Compound  Symmetry  Case  Functional  Calculated electronic band gap [eV]
tetragonal intermetallic AgAl6  I4/mmm  (001) surface plane, 13.7 Å slab  HSE06  0.0
hexagonal intermetallic Mg3YCu3  P6_3/m  (0001) surface plane, 8.7 Å slab  PBEsol  0.0
orthorhombic intermetallic PtAuGa2  Pmc2_1  (010) surface plane, 12.7 Å slab  HSE06  0.0
tetragonal calcium palladium manganese germanide (CaPdMnGe2)  I-4m2  (100) surface plane, 4.1 Å slab  r2SCAN+rVV10  0.0
orthorhombic lanthanum bismuth telluride (LaBiTe)  Pnma  (100) surface plane, 12.0 Å slab  HSE06  0.0
orthorhombic intermetallic Ag6ZnSn2  Immm  -  HSE06  0.0
orthorhombic magnesium cadmium zinc selenide (MgCdZnSe3)  Imm2  (010) surface plane, 8.3 Å slab  r2SCAN  2.3
tetragonal Cs2MnCl4Br2  I4/mmm  -  PBEsol+DMFT  1.6